Q: What does r²SCAN give for a (302) slab of Hf3N4 [Pnma] (remark: may be polar)?
A: The surface energy γ is 2.04 J m-2.

Q: What does r2SCAN+rVV10 give for Al11K3O18 [C2]?
A: The D_calc is 3.16 g/cm³, the energy above the lowest-energy combination of other phases is 57 meV/atom and the cohesive energy of the solid is 6.09 eV/atom.

Q: What does r²SCAN give for Sr3LaAl8 [Pmm2]?
A: The shear modulus μ is 36 GPa and the modulus of elasticity in tension is 87 GPa.

Q: What does r²SCAN give for a (130) slab of Hf3Ge [P42/n]?
A: The work function φ is 3.69 eV.